{"formula": "cubic HfPdPb", "sg": "#216", "xc": "PBEsol", "incompressibility [GPa]": 126}
{"formula": "tetragonal Cu2ZnGeTe4", "sg": "#82", "case": "uniaxial strain ε = +2% along [100]", "xc": "vdW-DF3-opt2", "strain energy per atom [meV atom⁻¹]": 1.148, "applied uniaxial stress (σ > 0 for tension) [GPa]": 0.811}
{"formula": "Ca2PbI6", "sg": "C2/m", "xc": "vdW-DF2", "formation energy from the elements [eV per atom]": -1.77}
{"formula": "CuMn2SnO6", "sg": "R3", "xc": "PBEsol", "remark": "without LO-TO splitting", "maximum zone-center phonon frequency (no LO-TO splitting) [1/cm]": 575}
{"formula": "cubic B4As3P", "sg": "#215", "xc": "r²SCAN", "volume per atom [Å^3/atom]": 13.2}
{"formula": "rhombohedral Sn2Ge3SiN8", "sg": "#160", "xc": "r²SCAN", "remark": "doubtful: two programs disagree under PBEsol", "formation energy from the elements [eV per atom]": -0.05}
{"formula": "rhombohedral Ti3Si4C7", "sg": "#160", "case": "+1% equibiaxial strain in (10-10)", "xc": "BEEF-vdW", "volume per atom [Å^3/atom]": 11.8}
{"formula": "Hf2AlC MAX phase", "sg": "#194", "xc": "HSE06", "remark": "without LO-TO splitting", "maximum zone-center phonon frequency (no LO-TO splitting) [1/cm]": 616}
{"formula": "monoclinic Sr2YAgTe4", "sg": "#10", "xc": "r²SCAN", "remark": "doubtful", "mean electronic dielectric constant ε∞": 7.192, "directionally averaged long-wavelength refractive index": 2.682}
{"formula": "Ba3O2Se", "sg": "P-3m1", "xc": "HSE06", "computed VBM–CBM gap [eV]": 2.43}
{"formula": "WMoIrAl", "sg": "Pmmm", "xc": "HSE06", "mean density of states in a window of roughly ±0.2 eV centred on EF [states/eV per atom]": 0.313}
{"formula": "tetragonal Ba3Sc2Cu2O5S2", "sg": "#139", "case": "uniaxial strain ε = -1.5% along [001]", "xc": "r2SCAN+D3(BJ)-ATM", "lowest zone-center optical phonon frequency (negative if imaginary) [1/cm]": 45.81, "mean electronic dielectric constant ε∞": 5.386, "directionally averaged long-wavelength refractive index": 2.321}